We ran PET-OMAD-S (machine-learned potential) on Mg2GeSiN4 (010) (Pmn2_1, orthorhombic) (11.4-Å-thick slab) and found that its γ_surf is 1.4 J m-2.